crystal  space group  functional  result
monoclinic Rb2 Se3 Si1  C2/m, monoclinic  r²SCAN+rVV10 shifted to the HSE06 gap  n_∞ 2.02; optical permittivity ε_opt 4.07; n(589 nm) 2.10; Δn(λ → ∞) 0.113; Δn(589 nm) 0.136; Abbe no. 17
cubic cesium lithium thallium bromide Cs2LiTlBr6  Fm-3m, cubic  r²SCAN+rVV10 shifted to the HSE06 gap  n_∞ 2.00; optical permittivity ε_opt 3.99; n(589 nm) 2.26; lowest photon energy with direct absorption coefficient α_dir ≥ 1 μm⁻¹ 1.97 eV; calculated absorption edge offset above E_g 0.36 eV; lowest photon energy with direct absorption coefficient α_dir ≥ 10 μm⁻¹ 2.73 eV
KScMo2O8  P-3m1  r²SCAN shifted to the HSE06 gap  n_∞ 1.85; optical permittivity ε_opt 3.44; n(589 nm) 1.90; Δn(λ → ∞) 0.037; Δn(589 nm) 0.038; Abbe no. 28
cubic rubidium chromium fluoride Rb3CrF6  Fm-3m, cubic  r²SCAN+U shifted to the HSE06 gap  n_∞ 1.45; optical permittivity ε_opt 2.10; n(589 nm) 1.46; Abbe no. 86; lowest photon energy with direct absorption coefficient α_dir ≥ 1 μm⁻¹ 8.63 eV; calculated absorption edge offset above E_g 2.59 eV